DFT (PBEsol) gives H on O's site in a stack of monoclinic HfO2(010) between TiN(001) electrodes with 7.5 more O per nm² (2.0 Å from the electrode's outer plane at interface 1, at a site bonded to 1 Hf + 1 Ti, 9.4×10¹³ per cm²) (remark: one site in one model; the defect moves or rebonds away from this site; includes a wider rearrangement of the stack; another form of the defect shifts it differently; only its sign was checked against measurements) an electron Schottky barrier shift (positive if the effective work function rises) of -0.07 eV.